We ran r2SCAN on the N_i defect in cubic In2O3 (charge +3) (remark: such values missed their lab check, which had only other elements) and found that its initial-state In 3d binding-energy shift from the perfect crystal (one atom 2.7 Å from the defect's centre) is 1.63 eV, its initial-state In 3d binding-energy shift from the perfect crystal (one atom 2.8 Å from the defect's centre, the lower in value of 2 sorts there) is 1.08 eV, its initial-state In 3d binding-energy shift from the perfect crystal (mean over 2 atoms 2.8 Å from the defect's centre, the higher in value of 2 sorts there) is 1.37 eV and its initial-state In 3d binding-energy shift from the perfect crystal (mean over 2 atoms 2.9 Å from the defect's centre) is 1.36 eV.